With vdW-DF-cx, we obtain for a neutral missing K atom (V_K) in KCaCO3F [P-6m2, No. 187] (28-atom simulation cell, with respect to the elemental phases) a ΔE_f of 5.10 eV.
With DFT-PBEsol, we obtain for a neutral Zr-on-Ti antisite in ZrTiO4 [Pnc2] (24-atom cell, from the pure elements) (remark: doubtful) a ΔE_f of -0.91 eV.
With DFT-PBEsol, we obtain for a neutral Bi-on-Nb antisite (Bi_Nb) in Nb6BiSb [Pm-3, No. 200] (32-atom simulation cell, with respect to the elemental phases) a ΔE_f of 2.83 eV.
With PET-OMat-S+D3(BJ) (machine-learned potential), we obtain for a neutral In-on-S antisite (In_S) (site 2 of 3) in In2Ga6Se5S3 [P3m1, No. 156] (48-atom simulation cell, with respect to the elemental phases) a ΔE_f of 2.92 eV.
With PET-MAD-S 1.6 (machine-learned potential), we obtain for a neutral N vacancy in Zr2CN [P4/nmm] (32-atom cell, from the pure elements) a ΔE_f of 3.49 eV.
With DFT-PBE, we obtain for a neutral missing Ta atom (V_Ta) in ditantalum pentoxide [Cmmm, No. 65] (O-rich limit, 28-atom supercell) a ΔE_f of 3.18 eV.
With PET-OMat-S (machine-learned potential), we obtain for a neutral missing Co atom (V_Co) in B20 cobalt monogermanide (Co-rich limit, 32-atom supercell) a ΔE_f of 0.61 eV.
With DFT-PBEsol, we obtain for a neutral Cu interstitial in WMoS4 [Pmma] (24-atom cell, from the pure elements) (remark: doubtful: it includes the strain energy of another functional's geometry) a ΔE_f of 1.51 eV.
With DFT-PBE, we obtain for a neutral Ca vacancy in CaS [I4/mmm] (under -1.5% of biaxial strain in the (001) plane, 32-atom cell, Ca-rich) a ΔE_f of 7.22 eV.
With PET-OMat-S (machine-learned potential), we obtain for a neutral missing Ta atom (V_Ta) (site 1 of 2) in TaNb2P3 [Cm, No. 8] (36-atom simulation cell, with respect to the elemental phases) a ΔE_f of 3.61 eV.
With DFT-PBE, we obtain for a neutral Hf-on-Ti antisite (Hf_Ti) in ordered Hf0.5Ti0.5Si2 [Amm2, No. 38] (30-atom simulation cell, with respect to the elemental phases) a ΔE_f of 0.12 eV.
Calculations on a neutral In interstitial in In6Al [C2/m] (35-atom cell, Al-rich) with DFT-PBE yield a ΔE_f of 0.62 eV.
With DFT-PBEsol, we obtain for a neutral H interstitial in TaWMo4P6 [Pmm2] (24-atom cell, from the pure elements) a ΔE_f of 0.26 eV.
With MACE-MPA-0 (machine-learned potential), we obtain for a neutral N-on-Ge antisite in Ge3Si3N8 [P-6] (28-atom cell, from the pure elements) a ΔE_f of 7.46 eV.
With SevenNet-0 (machine-learned potential), we obtain for a neutral Zr self-interstitial (Zr_i) in CuAl2-type Zr2Fe (Zr-rich limit, 24-atom supercell) a ΔE_f of 3.60 eV.
Calculations on a neutral Al-on-Ga antisite in Ga2AlAs3 [Imm2] (30-atom cell, from the pure elements) with DFT-r2SCAN (remark: doubtful: it includes the strain energy of another functional's geometry) yield a ΔE_f of -0.35 eV.